Computed values

formula	symmetry	case	method	work function φ [eV]
half-Heusler MnRhSb	-	(100) facet, MnSb-terminated, with Rh beneath	r2SCAN meta-GGA	4.20
Ba₃GaO	Pnma	(001) facet, terminated by 2 Ba, with Ba beneath	r²SCAN+rVV10	2.17
SrCu₂GeSi	I4mm	(001) facet, Ge-terminated, with 2 Cu beneath	r2SCAN meta-GGA	4.65
SrIr₂GaSi	P4/nmm	(001) facet, terminated by half a layer of Sr, with Si beneath	r2SCAN meta-GGA	1.71
Zr₂Cr₃Mn	C2/m	(110) facet, Zr-terminated, with Cr beneath	r2SCAN meta-GGA	3.95
NiAs-type lanthanum monoiodide	-	(0001) facet, terminated by half a layer of I, with La beneath	r²SCAN+rVV10	3.63
La₅Cu₅O₁₃	P4/m	(210) facet, O-terminated, with LaCuO₂ beneath	r2SCAN meta-GGA	5.15
ScNi2In	Fm-3m	(111) surface, ending in Ni over In	r2SCAN meta-GGA	4.27
HfFeSi₂	Immm	(001) facet, Fe₂Si₄-terminated, with 2 Hf beneath	r2SCAN meta-GGA	4.84
Ti₆PdSb	Pm3̄	(110) facet, PdSb-terminated, with 2 Ti beneath	r2SCAN meta-GGA	4.21
Zr₃Fe	C2/m	(001) facet, Zr-terminated, with Zr and Fe beneath	r2SCAN meta-GGA	3.10
skutterudite IrP3	Im-3	(310) surface, ending in P over 2 P, 2 P (out of 3 P) and 2 Ir	r2SCAN meta-GGA	5.20